detailed balance with unit sticking on RPBE//rev-vdW-DF2 gives Al(C2H5)I2 adsorbed on Al-terminated D023-ZrAl3(110) (remark: the same calculation in rev-vdW-DF2 missed its lab check on binding energies; some starts fell apart, so it may be short-lived) a base-10 logarithm of the desorption rate constant in s⁻¹ at 200 °C of 6.8, a base-10 logarithm of the desorption rate constant in s⁻¹ at 300 °C of 8.7 and a base-10 logarithm of the desorption rate constant in s⁻¹ at 400 °C of 10.0.